{"compound": "monoclinic hafnium carbide (Hf6C5)", "space_group": "C2/m, #12", "system": "Cl_C defect (site 3 of 3), 6.67% Cl doping", "method": "DFT (PBE)", "electronic DOS in a window of about ±0.4 eV centered on the Fermi energy [states/eV per atom]": 0.283}
{"compound": "trigonal HfZrCN", "space_group": "P3m1, #156", "system": "V_Hf[0] defect, 36 atoms/cell", "method": "DFT (r2SCAN)", "electronic DOS in a window of about ±0.4 eV centered on the Fermi energy [states/eV per atom]": 0.277}